{"compound": "Zr4Ti2NbBi", "space_group": "Amm2, No. 38", "method": "vdW-DF3-opt2", "density of states within about 0.4 eV of the Fermi level [states/eV per atom]": 1.196, "energy of mixing from Ti6NbBi and Zr6NbBi in the Amm2 structure [meV/atom]": 13.23}
{"compound": "Cu2CdGeSe2Te2", "space_group": "C2, No. 5", "system": "Si substitutional on Ge, 1 out of 4", "method": "PET-OMAD-S (machine-learned potential)", "substitution energy [eV]": -0.2}
{"compound": "Zr3PtNi2Zn3(10-10) surface", "space_group": "P-62m, No. 189", "system": "thickness t = 18.0 Å", "method": "PBEsol", "work function [eV]": 3.8}
{"compound": "Mg2HfO4(110) surface", "space_group": "C2/m, No. 12", "system": "thickness t = 12.6 Å", "method": "rMGGAC", "ionization energy [eV]": 5.9}
{"compound": "BaSrRhGe(11-20) surface", "space_group": "R3m, No. 160", "system": "thickness t = 4.3 Å", "method": "HSE06", "remark": "doubtful: it includes the strain energy of another functional's geometry", "surface energy [J/m2]": 0.5}
{"compound": "Pt5GaP", "space_group": "P4/mmm, No. 123", "system": "neutral Ga on the Pt site (11-fold site), 28-atom host supercell", "method": "r²SCAN", "density of states within about 0.4 eV of the Fermi level [states/eV per atom]": 0.314}
{"compound": "Pt6AuSn", "space_group": "P4/mmm, No. 123", "system": "Ga substitutional on Au, 1 out of 4", "method": "HISS", "density of states within about 0.4 eV of the Fermi level [states/eV per atom]": 0.615}
{"compound": "MgCd2ZnTe3S", "space_group": "Cm, No. 8", "method": "r²SCAN", "volume [Å³/atom]": 30}
{"compound": "Li2TeI6", "space_group": "R-3, No. 148", "system": "2D form, 1-layer", "method": "HSE06+D3", "theoretical smallest direct gap [eV]": 2.895, "hole mass (harmonic mean over directions) [m_e]": 1.423}
{"compound": "BaTl2O2", "space_group": "R-3m", "method": "r2SCAN+D3(BJ)", "volume [Å³/atom]": 22}
{"compound": "ZrMoO4", "space_group": "I41/amd, No. 141", "method": "MACE-MPA-0 (machine-learned potential)", "remark": "without LO-TO splitting", "highest zone-center phonon frequency [cm-1]": 629}
{"compound": "Hf3TiS4Se4", "space_group": "Pm, No. 6", "system": "2D form, 2-layer slab", "method": "r2SCAN+rVV10", "ionization energy [eV]": 6.0}
{"compound": "Rb3NiO2(100) surface", "space_group": "P42/mnm, No. 136", "system": "thickness t = 9.3 Å", "method": "r²SCAN", "surface energy [J/m2]": 0.5}
{"compound": "Ca3Mg3In2Ga", "system": "(10-10) film, about 14 Å thick (on the ordered crystal's own axes), with Ba for the outermost Ca", "method": "WC", "work function [eV]": 1.7}
{"compound": "Rh5GaS8", "space_group": "F222, No. 22", "system": "N substitutional on S (next to 1 Ga and 3 Rh), 1 out of 16", "method": "HSE06", "substitution energy [eV]": 3.1}
{"compound": "Ir2Pt6GeSi7", "space_group": "Pm", "system": "neutral Pt interstitial, 32-atom cell", "method": "PBEsol", "density of states within about 0.4 eV of the Fermi level [states/eV per atom]": 0.204}
{"compound": "hexagonal YGaO3", "space_group": "P63cm, No. 185", "system": "C substitutional on Ga, 1 out of 6", "method": "PBE0", "remark": "doubtful", "net spin moment of the cell [μB]": 0.500, "largest spin moment on one atom [μB]": 0.085}
{"compound": "Pb6S5Te", "space_group": "P2/m, No. 10", "method": "r²SCAN", "remark": "doubtful", "hole mass (harmonic mean over directions) [m_e]": 0.137}
{"compound": "CaZn2Sn2(100) surface", "space_group": "I4/mmm, No. 139", "system": "thickness t = 4.5 Å", "method": "WC", "work function [eV]": 3.6}
{"compound": "InGaAl3Sb5", "space_group": "Imm2", "method": "PBEsol+D3(BJ)", "mean electron effective mass [m_e]": 0.05}
{"compound": "Al5GaSi6P6", "space_group": "Cm, No. 8", "method": "LDA", "remark": "doubtful: it includes the strain energy of another functional's geometry", "formation energy [eV/atom]": -0.4}
{"compound": "YScAgCu(110) surface", "space_group": "P4mm, No. 99", "system": "thickness t = 11.9 Å", "method": "PBEsol", "density of states within about 0.2 eV of the Fermi level [states/eV per atom]": 0.798}
{"compound": "FeCo2Si2", "space_group": "Pmma, No. 51", "method": "OFR2", "remark": "doubtful: it includes the strain energy of another functional's geometry", "formation energy [eV/atom]": -0.4}
{"compound": "CrAsSe(001) surface", "space_group": "P213, No. 198", "system": "thickness t = 12.1 Å", "method": "PBEsol", "electron affinity [eV]": 4.6}
{"compound": "Y6CSe5(010) surface", "space_group": "C2/m, No. 12", "system": "thickness t = 11.9 Å", "method": "r2SCAN+SOC", "remark": "doubtful: it includes the strain energy of another functional's geometry", "surface energy [J/m2]": 0.9}
{"compound": "dimanganese boride(100) surface", "space_group": "I4/mcm, No. 140", "system": "thickness t = 10.0 Å", "method": "r²SCAN", "density of states within about 0.2 eV of the Fermi level [states/eV per atom]": 0.771, "spin polarisation near the Fermi level [%]": 3.92, "largest spin moment on one atom [μB]": 3.449}
{"compound": "GeSi7C7Sn", "space_group": "Cm, No. 8", "method": "MS2", "density of states within about 0.4 eV of the Fermi level [states/eV per atom]": 0.074}
{"compound": "Ga3Al5N4P4", "space_group": "Pm", "system": "Hg substituting for Ga (next to 3 N and 1 P), 1 in 6", "method": "GAM", "substitution energy [eV]": 2.3}
{"compound": "Ca3AuIn3Ge2", "space_group": "P-62m, No. 189", "method": "PBEsol", "formation energy [eV/atom]": -0.6}
{"compound": "MgZnS2", "space_group": "P-4m2, No. 115", "system": "biaxially strained by +1.5% in the (001) plane", "method": "HSE06", "theoretical widest gap near the Fermi level [eV]": 3.745, "theoretical gap between filled and empty levels [eV]": 3.745}
{"compound": "Mg4Hf3ZrNi8", "space_group": "I4/mmm, No. 139", "method": "r²SCAN", "density of states within about 0.4 eV of the Fermi level [states/eV per atom]": 0.689, "energy of mixing from MgZrNi2 and MgHfNi2 in the P4/mmm structure [meV/atom]": 0.652}
{"compound": "Ta2MoPd", "space_group": "P4/mmm, No. 123", "method": "HSEsol", "theoretical band gap [eV]": 0.0}